Crystal; Case; Method; Remark; Effective correlation energy U (charge 0) [eV]
N_Si point defect near the SiO2/Si(001) interface; 8.9 Å into the Si from interface 1, at a site bonded to 4 Si; TASK; "one site in one model; the same calculation in HSE06 missed its lab check"; 0.71